Calculated properties

Cd4S2SeTe (P3m1, trigonal), uniaxial [0001] strain of -1%; LDA; theoretical band gap 0.00 eV
antifluorite Rb2O (Fm-3m), at 1.5 GPa; GGA-PBEsol; theoretical band gap 1.65 eV
Tl5Br4I (C2/m, monoclinic), +1.5% biaxial strain parallel to (001); GW (G0W0@PBEsol); theoretical band gap 2.97 eV
scandium disilicide (ScSi2) (C2/m, monoclinic); HSE; theoretical band gap 0.00 eV
ferrocene (C10H10Fe) (P21/c, monoclinic), under an applied pressure of 2 GPa; GW (G0W0@HSE06); theoretical band gap 5.26 eV
BaOsGeO6 (P-31c); HSE; theoretical band gap 1.47 eV
Cd2InSbO6 (R3); HSE; theoretical band gap 2.40 eV
VZrSi2O7 (C2, monoclinic), AFM, alternating (110) planes; RS-DDH; theoretical band gap 3.46 eV
LuTeF (Cmcm, orthorhombic); mTASK; theoretical band gap 2.69 eV
Zr3PtS6Se2 (P3m1); HSE06+D3; theoretical band gap 1.04 eV
CdAu2SiSe3Te (Cm, monoclinic), under an applied pressure of 0.5 GPa; r²SCAN; theoretical band gap 0.48 eV
FeMgCl6 (R-3, rhombohedral), ferromagnetic configuration; SOGGA; theoretical band gap 0.00 eV
TiCd2O4 (P4322, tetragonal), fixed Zn2TiO4 cell; HSE; theoretical band gap 3.73 eV
PdCsO6Br (P312, trigonal), +2.25% (11-20) biaxial strain, out-of-plane dimension fixed; GGA-PBEsol; theoretical band gap 1.21 eV
Ti4Zr2VNbAs4 (Amm2, orthorhombic); HSE; theoretical band gap 0.00 eV
K3BAs2 (C2/c, monoclinic); WC; theoretical band gap 1.31 eV